Computed values

| Formula | Space group | Theory | Calculated E_onset − Eg [eV] | Photon energy at which the direct absorption coefficient reaches 10 μm⁻¹ [eV] | α_direct at λ = 589 nm [per μm] | Theoretical maximum power conversion efficiency of a 0.5 μm thick solar cell from direct absorption [%] |
|---|---|---|---|---|---|---|
| Fr3KTe2 | P-4m2 | r2SCAN+rVV10 shifted to the HSE06 gap | 0.60 | 3.32 | 0.00 | 7.0 |
| Tl2Pt3SnS6 | P-3m1 | r2SCAN shifted to the HSE06 gap | 0.34 | 2.41 | 0.76 | 18.1 |
| Sr2GaMoO6 | P2_1/c | r2SCAN+U shifted to the HSE06 gap | 0.37 | 1.99 | 22 | 13.2 |
| NbMoO4 | Cmmm | r2SCAN+U shifted to the HSE06 gap | 0.95 | 2.44 | 1.8 | 10.4 |
| Sr3Ga2N4 | C2/c | r2SCAN shifted to the HSE06 gap | 0.11 | 3.69 | 0.00 | 6.4 |
| CsLuCdTe3 | Cmcm | r2SCAN+rVV10 shifted to the HSE06 gap | 0.30 | 3.15 | 0.00 | 12.0 |
| AgScSnS3 | Pnma | r2SCAN shifted to the HSE06 gap | 0.30 | 2.69 | 0.036 | 14.5 |
| TlCo(SO4)2 | C2/m | r2SCAN+U shifted to the HSE06 gap | 0.05 | 2.55 | 0.00 | 14.6 |